DFT results

Q: What does r2SCAN+SOC give for Co2PtPd (space group No. 123)?
A: The density of states within about 0.2 eV of the Fermi level is 0.772 states/eV per atom, the largest spin moment on one atom is 2.186 μB and the largest orbital moment on one atom, in size is 0.111 μB.

Task: estimate the r2SCAN result for Pt5Sn (space group No. 189).
Answer: volume 16.0 Å³/atom

Task: estimate the PBEsol+SOC result for SrYAg2 (space group No. 123) (fixed SrCaAg2 cell).
Answer: mean Fermi velocity 4.161 10⁵ m/s

Q: What does PET-OMat-S (machine-learned potential) give for ordered CsAcSe1.5S0.5 (space group No. 6)?
A: The bulk modulus is 29 GPa.

Task: estimate the PBEsol result for BaIrNiGa (space group No. 160) (remark: without LO-TO splitting).
Answer: highest zone-center phonon frequency 234 cm-1

Q: What does r2SCAN give for BaPbWO6 (space group No. 149) (at p = 2 GPa) (remark: without LO-TO splitting)?
A: The highest zone-center phonon frequency is 774 cm-1.

Task: estimate the PET-MAD-S 1.6 (machine-learned potential) result for Ni2CuSn (space group No. 139) (+2% (001) biaxial strain).
Answer: lowest optical phonon at the zone centre (negative if imaginary) 144.3 cm⁻¹

Q: What does DD-RSH-CAM give for KF (space group Fm-3m) (+1.6% biaxial strain in the (111) plane)?
A: The calculated band gap is 12.40 eV.
In experiments on unstrained KF (rocksalt, Fm-3m), the band gap is 10.7 eV.

Q: What does HSE06+D3(BJ) give for HfMoS3Te (space group No. 156) (at p = 2 GPa)?
A: The density of states within about 0.2 eV of the Fermi level is 0.508 states/eV per atom.

Q: What does MS1 give for half-Heusler ZrPtSn?
A: The calculated band gap is 1.12 eV.

Task: estimate the HSE06+D3 result for Zn3Ga3Te2SeI3 (space group No. 157) (fixed Hg3Ga3Te2SeI3 cell).
Answer: calculated smallest direct gap 1.884 eV

Task: estimate the HSE06 result for ordered LaRuGe0.5Si0.5 (space group No. 99) (at p = 2 GPa).
Answer: volume 21.2 Å³/atom